## SrCo4O8 (R-3m), neutral cobalt vacancy (site 2 of 2), 26-atom cell
r2SCAN meta-GGA results
density of states within about 0.4 eV of the Fermi level: 0.449 states/eV per atom
spin polarisation near the Fermi level: -83.92 %
net spin moment of the cell: 7 μB
largest spin moment on one atom: 0.658 μB

## La3GeSe2 (Immm), neutral lanthanum vacancy (site 2 of 2), 30-atom cell
rev-vdW-DF2 results
density of states within about 0.4 eV of the Fermi level: 0.317 states/eV per atom

## La6GeSe5 (C2/m), iodine substitutional on selenium (site 3 of 3), 1 in 15
GGA-PBEsol results
density of states within about 0.4 eV of the Fermi level: 0.534 states/eV per atom

## CaIn2 (P6_3/mmc), silver substitutional on indium, 8.33% Ag
DFT-LDA results
density of states within about 0.4 eV of the Fermi level: 0.324 states/eV per atom

## MgY3Ni8 (Cm), neutral Y vacancy (next to 12 Ni and 4 Y), 36-atom cell
HSE06 hybrid DFT results
density of states within about 0.4 eV of the Fermi level: 0.542 states/eV per atom

## FeCoAl12 (Amm2), neutral Al vacancy (next to 9 Al and 2 Co), 28-atom cell
TM results
density of states within about 0.4 eV of the Fermi level: 0.334 states/eV per atom

## LaRh2P2 (Cmme)
HISS results
density of states within about 0.4 eV of the Fermi level: 0.256 states/eV per atom

## Sc2ZrIr9 (P4/mmm), neutral interstitial nitrogen atom, 24-atom cell
N12 results
density of states within about 0.4 eV of the Fermi level: 0.727 states/eV per atom

## Y3N2 (R-3m), neutral nitrogen self-interstitial, 35-atom cell
r2SCAN+SOC results
density of states within about 0.4 eV of the Fermi level: 0.493 states/eV per atom

## MgAg6Bi (P-6m2), neutral silver vacancy (site 1 of 2), 24-atom cell
r2SCAN meta-GGA results
density of states within about 0.4 eV of the Fermi level: 0.328 states/eV per atom

## CaPd4Al6 (P-6m2), neutral aluminum self-interstitial, 33-atom cell
TM results
density of states within about 0.4 eV of the Fermi level: 0.325 states/eV per atom

## Mg5Ag2Zn (Pbam), gallium substitutional on zinc, 1 in 4
GGA-PBEsol results
density of states within about 0.4 eV of the Fermi level: 0.294 states/eV per atom

## rock-salt manganese mononitride (Fm-3m)
HSE06 hybrid DFT results
remark: not the ground state
density of states within about 0.4 eV of the Fermi level: 0.243 states/eV per atom
spin polarisation near the Fermi level: 84.51 %
largest spin moment on one atom: 3.869 μB
expt.: MnN (θ, tetragonally distorted rocksalt, I4/mmm): ordered moment = 3.3 μB (for Mn, 298 K, neutron powder diffraction)

## Ba8CuPt15 (R-3m)
r2SCAN+SOC results
density of states within about 0.4 eV of the Fermi level: 0.453 states/eV per atom

## PtTe5 (Cmmm), gold substitutional on platinum, 1 in 6
GGA-PBEsol results
density of states within about 0.4 eV of the Fermi level: 0.387 states/eV per atom

## Y3RhPd2Ga3 (P-62m)
LAK results
density of states within about 0.4 eV of the Fermi level: 0.636 states/eV per atom

## IrPt3 (Pm-3m)
r2SCAN+rVV10 results
density of states within about 0.4 eV of the Fermi level: 1.329 states/eV per atom

## Hf4TaSe5Te5 (P3m1), bismuth substitutional on hafnium (site 4 of 4), 1 in 12
mTASK results
density of states within about 0.4 eV of the Fermi level: 0.208 states/eV per atom

## Cu3Au-type CrPt3, germanium substitutional on chromium, 1 in 8
HSEsol results
remark: doubtful: the cells may be in different spin or electronic states, so their differences needn't come from the stated change
density of states within about 0.4 eV of the Fermi level: 0.739 states/eV per atom
spin polarisation near the Fermi level: 33.60 %
net spin moment of the cell: 23.38 μB

## Nb3Te4 (P63/m)
TM results
density of states within about 0.4 eV of the Fermi level: 0.462 states/eV per atom

## Ba3CaSn2O9 (P-3m1), neutral oxygen vacancy (next to 1 Ca and 1 Sn), 30-atom cell
AM05 results
density of states within about 0.4 eV of the Fermi level: 0.631 states/eV per atom

## MoSn3S4Te4 (Cm), neutral molybdenum-on-tin antisite (3-fold site), 24-atom cell
HISS results
density of states within about 0.4 eV of the Fermi level: 0.354 states/eV per atom

## Ti5Si3 (pentatitanium trisilicide) (P6_3/mcm), cadmium substitutional on silicon, 1 in 12
r2SCAN+SOC results
density of states within about 0.4 eV of the Fermi level: 0.666 states/eV per atom

## Pd3Ni7 (P-6m2)
HISS results
density of states within about 0.4 eV of the Fermi level: 0.297 states/eV per atom
spin polarisation near the Fermi level: -33.45 %
largest spin moment on one atom: 1.280 μB